{"formula": "intermetallic YMgPd2In4", "sg": "Amm2", "xc": "DFT (r2SCAN)", "nearest neighbours (Pd–In) [Å]": 2.73, "nearest neighbours (Mg–Pd) [Å]": 2.83, "nearest neighbours (Y–Pd) [Å]": 2.90}
{"formula": "Cs2SrPu3O12", "sg": "P-1", "xc": "r²SCAN+U", "energy above hull [meV/atom]": 6, "density [g/cm³]": 6.78}
{"formula": "intermetallic VIr2Zn", "sg": "P4/mmm", "xc": "DFT (r2SCAN)", "resistivity times mean free path along worst axis [×10⁻¹⁶ Ω m²]": 8.40, "spin polarisation of current [%]": -3}
{"formula": "rubidium sodium silver arsenide (RbNaAgAs)", "sg": "P2_1/m", "xc": "r²SCAN+rVV10", "electrons per atom (filled shells, Rb 4p)": 6.0, "band centre from the valence band top (filled shells, Rb 4p) [eV]": -11.94, "electrons per atom (filled shells, Ag 4d)": 9.8, "band centre from the valence band top (filled shells, Ag 4d) [eV]": -4.24, "electrons per atom (filled shells, As 4s)": 1.8, "band centre from the valence band top (filled shells, As 4s) [eV]": -9.73}
{"formula": "Rb3GdAs2S8", "sg": "C2/c", "xc": "r²SCAN+rVV10", "magnetisation [T]": 0.20}
{"formula": "ruthenium iridium zinc germanide (RuIrZnGe)", "sg": "F-43m", "xc": "DFT (r2SCAN)", "elastic constant (C11) [GPa]": 392, "elastic constant (C12) [GPa]": 164, "elastic constant (C44) [GPa]": 88.3}
{"formula": "intermetallic Ti4TaFe5", "sg": "P4/mmm", "xc": "DFT (r2SCAN)", "states at the Fermi level [per eV per atom]": 0.41}
{"formula": "FrNiAlF6", "sg": "Imma", "xc": "r²SCAN+U", "magnetic moment [μB per atom]": 0.00}